First-principles data

| compound | case | functional | remark | result |
|---|---|---|---|---|
| Si(100)-(2×1), with one H on each dimer atom, carrying the product of Si-H* + MoCp2H2 → Si-MoH2(C5H5)* + CpH | H2 adsorbed, in-plane cell area 1.18 nm² | transition-state theory on ωB97M-V//r²SCAN+rVV10 | not checked against measurements; the precursor's own reaction is doubtful | log10 of the rate constant of molecular desorption in s⁻¹ (150 °C) 11.6; log10 of the rate constant of molecular desorption in s⁻¹ (250 °C) 11.6; log10 of the rate constant of molecular desorption in s⁻¹ (350 °C) 11.5; log10 of the rate constant of molecular desorption in s⁻¹ (450 °C) 11.4 |
| bare TiN(100) surface | bis(acetylacetonato)dicarbonylruthenium adsorbed on a full inhibitor layer of aniline (bound by aniline → C6H6N* + ½ H2; 4.5 per nm²), in-plane cell area 1.78 nm² | transition-state theory on optB88-vdW//r²SCAN+rVV10 | not checked against measurements; with estimated vibrations | log10 of the rate constant of molecular desorption in s⁻¹ (150 °C) 10.5; log10 of the rate constant of molecular desorption in s⁻¹ (250 °C) 12.1; log10 of the rate constant of molecular desorption in s⁻¹ (350 °C) 13.1 |
| clean (0001) surface of ruthenium | HfCl4 adsorbed on a full inhibitor layer of ethanol (bound by EtOH → C2H5O* + ½ H2; 5.7 per nm²), in-plane cell area 1.57 nm² | transition-state theory on optB88-vdW//r²SCAN+rVV10 | not checked against measurements; it binds more strongly between the inhibitors; with estimated vibrations | log10 of the rate constant of molecular desorption in s⁻¹ (150 °C) 12.2; log10 of the rate constant of molecular desorption in s⁻¹ (250 °C) 13.0 |
| β-Si3N4(0001) with 6.0 Cl and 6.0 NH per nm² | MoCl5 adsorbed, 1.50 nm² cell | transition-state theory on optB88-vdW//r²SCAN+rVV10 | not checked against measurements | log10 of the rate constant of molecular desorption in s⁻¹ (150 °C) 12.0; log10 of the rate constant of molecular desorption in s⁻¹ (250 °C) 12.9 |